Q: What does r²SCAN+D3(BJ)-ATM give for the (010) surface of ZnSiO3 (zinc metasilicate) in Pnc2 (7.2 Å thick)?
A: The electron affinity χ is 3.5 eV.

Experiment gives undoped SrCu2GeS4 (trigonal) a band gap of 2.8 eV.
Task: estimate the HSE06 hybrid DFT result for a neutral Sr interstitial in SrCu2GeS4 in P3221 (24-atom cell).
Answer: computed maximum bandgap in the neighbourhood of the Fermi energy 1.931 eV and computed HOMO-LUMO gap 1.931 eV

Task: estimate the DD-RSH-CAM result for GeSi11 in P31m.
Answer: computed maximum bandgap in the neighbourhood of the Fermi energy 0.866 eV and computed HOMO-LUMO gap 0.866 eV

Task: estimate the MS-PBEl result for PdCu19 in P4/mmm.
Answer: D(E) averaged from about 0.4 eV below to about 0.4 eV above EF 0.308 states/eV per atom

Q: What does HSE03 give for bismuth incorporated on the hafnium sublattice (next to 3 C and 3 N) in Hf3Zr2C2N3 in C2/m (1/9 substitution)?
A: The D(E) averaged from about 0.4 eV below to about 0.4 eV above EF is 0.202 states/eV per atom.

Task: estimate the HSE06 hybrid DFT result for BeCdSn2As4(100) in I-4 (11.6 Å thick).
Answer: average distance from each atom to its closest neighbor 2.417 Å, slab thickness between the outermost nuclei 11.67 Å and minimum atomic pair distance r_min 2.244 Å

Task: estimate the r²SCAN-L result for YNiCuSi2 in I-4m2.
Answer: D(E) averaged from about 0.2 eV below to about 0.2 eV above EF 0.386 states/eV per atom

Q: What does DFT-LDA give for YScTa2O8 in P2 (remark: doubtful: it includes the strain energy of another functional's geometry)?
A: The ΔH_mix relative to YTaO4 (P2/c) and ScTaO4 (P2/c) is 26.41 meV/atom.

Q: What does M11 give for Pt2AgS4 in P2/m?
A: The computed maximum bandgap in the neighbourhood of the Fermi energy is 5.381 eV and the computed HOMO-LUMO gap is 5.381 eV.

Q: What does DFT-LDA give for Ti3B3N in Cmcm?
A: The D(E) averaged from about 0.4 eV below to about 0.4 eV above EF is 0.325 states/eV per atom.

Q: What does MS1 give for SnGe2Te6 in C2/c (remark: doubtful: it includes the strain energy of another functional's geometry)?
A: The enthalpy of formation is 0.0 eV/atom.

Q: What does DFT-LDA give for ordered Cd0.25Zn0.75S(11-20) in R3m (3.9 Å thick)?
A: The electron affinity χ is 3.6 eV.

Task: estimate the DFT (PBEsol) result for InGaTe in P3m1.
Answer: D(E) averaged from about 0.2 eV below to about 0.2 eV above EF 0.334 states/eV per atom and Fermi-surface average of vF 8.718 10⁵ m/s

Q: What does r2SCAN meta-GGA give for the (11-20) surface of PdAs2O6 (palladium metaarsenate) in P-31m (9.8 Å thick)?
A: The surface energy is 0.9 J m-2.

Task: estimate the DFT (PBEsol) result for MgRh2Si(110) in Fm-3m (8.4 Å thick).
Answer: surface energy 1.6 J m-2

Q: What does DFT (PBEsol) give for the neutral nickel vacancy in Ni3Bi2Se2 in I213 (28-atom simulation cell)?
A: The D(E) averaged from about 0.4 eV below to about 0.4 eV above EF is 0.413 states/eV per atom.